First-principles data

r2SCAN predicts that Y6CoIn2 in Fm-3m has a site-projected magnetic moment of Y of 0.13 Bohr magnetons and a site-projected magnetic moment of Co of -0.40 Bohr magnetons. r2SCAN gives monoclinic Al$_{11}$IrMg$_{17}$ in Cm, #8 an Ir 5d orbital occupancy per atom of 8.5, an iridium 5d band centre (filled states only, Fermi level at zero) of -2.84 eV, an Al 3p orbital occupancy per atom of 3.1 and an aluminum 3p band centre (filled states only, Fermi level at zero) of -3.20 eV. r2SCAN gives cubic Rh$_6$Y$_2$Si in Fm$\bar{3}$m, #225 an average Bader charge of Y of 1.75 e, an average Bader charge of Rh of -0.82 e and an average Bader charge of Si of 1.41 e. r²SCAN+rVV10 predicts that Bi4MgS7 in Cm has a m*$_{DOS}$ (electrons) of 0.52 m_0, an effective DOS N$_c$ (T = 300 K) of 9.4e+18 cm^-3, an energy separation to the next conduction band of 0.16 eV, a hole eff. mass of 0.56 m_0, an effective hole mass for density of states calculations of 0.93 m_0 and a hole effective density of states (Nv) at room temperature of 2.3e+19 cm^-3. r2SCAN predicts that orthorhombic Y4InCBi in Cmcm, no. 63 has an Y 4d orbital occupancy per atom of 1.9, an In 5s orbital occupancy per atom of 1.2, an indium 5s band centre (filled states only, Fermi level at zero) of -5.61 eV, an In 5p orbital occupancy per atom of 2.7, an indium 5p band centre (filled states only, Fermi level at zero) of -1.33 eV and a C 2p orbital occupancy per atom of 3.3. HSE06 gives hexagonal AuScSi in P6$_3$mc, #186 a calculated band gap in the presence of spin-orbit coupling of 0.00 eV. r2SCAN gives Y2Ga2GeSi in Amm2 a 450 nm reflectance of 57 %, a 550 nm reflectance of 56 %, a 633 nm reflectance of 59 % and a 650 nm reflectance of 59 %. r2SCAN predicts that tetragonal AgYSr in I4mm, #107 has a principal EFG component V$_{zz}$ at the Sr site of -5.26 ×10²¹ V/m², an EFG asymmetry parameter η at the Sr site of 0.00, a Sr quadrupolar coupling constant C$_Q$ (absolute value) of 38.8 MHz, a highest zero-field quadrupole resonance frequency of the Sr nuclei of 6.47 MHz, a principal EFG component V$_{zz}$ at the Y site of 3.26 ×10²¹ V/m² and an EFG asymmetry parameter η at the Y site of 0.00.